First-principles data

## diffusion of the pair of substitutional Ta and a vacancy on Al sites along the coincidence interface of Al3Sc(111) with O-terminated α-quartz SiO2(0001), 3:4 lattice match, 30° rotation, strains of 1.7% and 1.7% in SiO2
r2SCAN meta-GGA results
remark: this method missed its lab check; an idealized interface; a lower structure may exist
E_seg relative to the same defect in bulk Al3Sc (negative = bound): -2.37 eV

## diffusion of the pair of substitutional Si and a vacancy on Al sites along the coincidence interface of Al3Sc(111) with Ta-terminated WC-type TaN(0001), 1:4 lattice match, 0° rotation, strains of -1.6% and -1.6% in TaN
RPBE results
remark: the same calculation in r2SCAN missed its lab check; an idealized interface
E_seg relative to the same defect in bulk Al3Sc (negative = bound): 0.00 eV